{"formula": "Zr3C2", "sg": "R-3m, no. 166", "case": "neutral Zr vacancy (V(Zr)) (6-fold site), 35-atom simulation cell, C-rich chemical potentials", "xc": "PET-OMAD-S (machine-learned potential)", "formation energy [eV]": 5.9}
{"formula": "HfTa2WSi2", "sg": "Fmm2", "case": "neutral Hf-on-W antisite, 36-atom cell, from the pure elements", "xc": "r²SCAN", "formation energy [eV]": -1.0}
{"formula": "Ga7P3As4", "sg": "Imm2, no. 44", "case": "neutral P-on-As antisite defect (P(As)) (site 1 of 4), 28-atom host supercell, chemical potentials taken from the elemental phases", "xc": "PBEsol", "formation energy [eV]": -0.2}
{"formula": "SnSi2Ge3", "sg": "P-4m2", "case": "neutral Si vacancy (site 1 of 2), 24-atom cell, from the pure elements", "xc": "rMS-RPBEl", "remark": "doubtful: it includes the strain energy of another functional's geometry", "formation energy [eV]": 2.7}
{"formula": "Sn2GeSe3", "sg": "P3m1, no. 156", "case": "neutral Ge vacancy (V(Ge)), 24-atom host supercell, chemical potentials taken from the elemental phases", "xc": "PET-OMat-S (machine-learned potential)", "formation energy [eV]": 0.3}
{"formula": "Ag3Zn3Al2", "sg": "C2/m, no. 12", "case": "neutral Al-on-Ag antisite defect (Al(Ag)) (14-fold site), 32-atom host supercell, chemical potentials taken from the elemental phases", "xc": "PBEsol", "formation energy [eV]": 0.4}
{"formula": "TiMnRuSi", "sg": "F-43m, no. 216", "case": "neutral C interstitial defect (C(i)), 32-atom host supercell, chemical potentials taken from the elemental phases", "xc": "MACE-MPA-0 (machine-learned potential)", "formation energy [eV]": 1.8}
{"formula": "ZrTiGeSi3", "sg": "C2221, no. 20", "case": "neutral Si vacancy (V(Si)) (10-fold site), 36-atom host supercell, chemical potentials taken from the elemental phases", "xc": "r²SCAN", "formation energy [eV]": 1.5}
{"formula": "ZnV2O4", "sg": "R3m, no. 160", "case": "neutral O vacancy (Vac(O)) (site 4 of 4), 28-atom host supercell, chemical potentials taken from the elemental phases", "xc": "GAM", "remark": "doubtful: it includes the strain energy of another functional's geometry", "formation energy [eV]": 4.4}
{"formula": "TiCu2Al", "sg": "P2/m, no. 10", "case": "neutral Cu vacancy (V(Cu)) (next to 4 Al, 6 Cu and 2 Ti), 36-atom host supercell, chemical potentials taken from the elemental phases", "xc": "PBEsol", "formation energy [eV]": 0.7}
{"formula": "Hf4ZrSe6Te4", "sg": "P3m1, no. 156", "case": "neutral Te vacancy (V(Te)) (site 3 of 4), 45-atom host supercell, chemical potentials taken from the elemental phases", "xc": "SevenNet-0 (machine-learned potential)", "remark": "doubtful: it includes the strain energy of another functional's geometry", "formation energy [eV]": 1.8}
{"formula": "MgAgP", "sg": "F-43m, no. 216", "case": "neutral P-on-Mg antisite defect (P(Mg)), 24-atom host supercell, chemical potentials taken from the elemental phases", "xc": "LAK", "remark": "doubtful: it includes the strain energy of another functional's geometry", "formation energy [eV]": 4.1}
{"formula": "ScZn3GaO6", "sg": "R3m", "case": "neutral O vacancy (site 1 of 6), 33-atom cell, from the pure elements", "xc": "PBEsol", "formation energy [eV]": 4.1}
{"formula": "Ta4InC2P", "sg": "P-6m2, no. 187", "case": "neutral Ta vacancy (V(Ta)) (site 2 of 2), 32-atom host supercell, chemical potentials taken from the elemental phases", "xc": "WC", "remark": "doubtful: it includes the strain energy of another functional's geometry", "formation energy [eV]": 2.7}
{"formula": "Fe2Pt3Ni3", "sg": "F222, no. 22", "case": "neutral Ni-on-Pt antisite defect (Ni(Pt)) (next to 4 Fe, 4 Ni and 4 Pt), 32-atom host supercell, chemical potentials taken from the elemental phases", "xc": "WC", "remark": "doubtful: it includes the strain energy of another functional's geometry", "formation energy [eV]": 0.4}
{"formula": "LaScC", "sg": "Pmmn, no. 59", "case": "neutral Sc interstitial (Sc(i)), 36-atom host supercell, chemical potentials taken from the elemental phases", "xc": "PBEsol", "formation energy [eV]": 0.7}
{"formula": "K2PbSeTe", "sg": "P21/m, no. 11", "case": "neutral Pb vacancy (V(Pb)), 40-atom host supercell, chemical potentials taken from the elemental phases", "xc": "MACE-MPA-0+D3(BJ) (machine-learned potential)", "formation energy [eV]": 1.5}
{"formula": "La2OS2", "sg": "Ibam, no. 72", "case": "neutral La interstitial (La(i)), 30-atom host supercell, chemical potentials taken from the elemental phases", "xc": "PBEsol", "formation energy [eV]": 2.6}
{"formula": "ZrCoNiZn", "sg": "F-43m, no. 216", "case": "neutral Ni-on-Co antisite defect (Ni(Co)), 32-atom host supercell, chemical potentials taken from the elemental phases", "xc": "PBEsol", "remark": "doubtful", "formation energy [eV]": -0.4}
{"formula": "Mg5Rh6Bi", "sg": "C2/m", "case": "neutral Mg vacancy (site 2 of 3), 36-atom cell, from the pure elements", "xc": "r²SCAN", "formation energy [eV]": 3.8}
{"formula": "ScTaAl4", "sg": "F-43m, no. 216", "case": "neutral Sc vacancy (V(Sc)), 24-atom host supercell, chemical potentials taken from the elemental phases", "xc": "MACE-MPA-0 (machine-learned potential)", "formation energy [eV]": 3.0}
{"formula": "Fe2ZnAl", "sg": "P4/mmm, no. 123", "case": "neutral Zn vacancy (V(Zn)), 32-atom host supercell, chemical potentials taken from the elemental phases", "xc": "PET-OMat-S (machine-learned potential)", "formation energy [eV]": 1.5}
{"formula": "Ti2Au", "sg": "I4/mmm", "case": "neutral Ti vacancy, 27-atom cell, Ti-rich", "xc": "HSE06", "remark": "doubtful: it includes the strain energy of another functional's geometry", "formation energy [eV]": 3.4}
{"formula": "Mo7Cr", "sg": "R-3m, no. 166", "case": "neutral Mo-on-Cr antisite defect (Mo(Cr)), 32-atom simulation cell, Cr-rich chemical potentials", "xc": "SevenNet-l3i5 (machine-learned potential)", "formation energy [eV]": 0.0}
{"formula": "Cd3HgZn2Te6", "sg": "Pm, no. 6", "case": "neutral Te vacancy (V(Te)) (next to 2 Cd, 1 Hg and 1 Zn), 24-atom host supercell, chemical potentials taken from the elemental phases", "xc": "PBEsol", "formation energy [eV]": 2.0}
{"formula": "YLuS3", "sg": "Cmcm, no. 63", "case": "neutral He interstitial defect (He(i)), 30-atom host supercell, chemical potentials taken from the elemental phases", "xc": "r2SCAN+SOC", "remark": "doubtful: it includes the strain energy of another functional's geometry", "formation energy [eV]": 1.3}
{"formula": "NiAu4Cu3", "sg": "Pmmm, no. 47", "case": "neutral Cu vacancy (V(Cu)) (next to 8 Au, 2 Cu and 2 Ni), 32-atom host supercell, chemical potentials taken from the elemental phases", "xc": "HSE06", "remark": "doubtful: it includes the strain energy of another functional's geometry", "formation energy [eV]": 0.7}
{"formula": "MgTiPdIn", "sg": "P4mm, no. 99", "case": "neutral Ti-on-In antisite defect (Ti(In)), 32-atom host supercell, chemical potentials taken from the elemental phases", "xc": "MACE-MPA-0 (machine-learned potential)", "formation energy [eV]": 0.1}
{"formula": "Li2CaThTe4", "sg": "P2/m, no. 10", "case": "neutral Cu interstitial defect (Cu(i)), 32-atom host supercell, chemical potentials taken from the elemental phases", "xc": "r2SCAN+SOC", "remark": "doubtful: it includes the strain energy of another functional's geometry", "formation energy [eV]": 1.0}
{"formula": "YAu3Ga2", "sg": "P-1", "case": "neutral Ga vacancy (next to 5 Au), 24-atom cell, from the pure elements", "xc": "PET-MAD-S 1.6 (machine-learned potential)", "formation energy [eV]": 1.1}
{"formula": "In4NP2As", "sg": "Pmm2, no. 25", "case": "neutral In vacancy (V(In)) (next to 2 As and 2 P), 32-atom host supercell, chemical potentials taken from the elemental phases", "xc": "r²SCAN", "formation energy [eV]": 3.8}
{"formula": "Hf3C2Sb", "sg": "P63/mmc, no. 194", "case": "neutral C interstitial (C(i)), 36-atom host supercell, chemical potentials taken from the elemental phases", "xc": "MS0", "remark": "doubtful: it includes the strain energy of another functional's geometry", "formation energy [eV]": 2.2}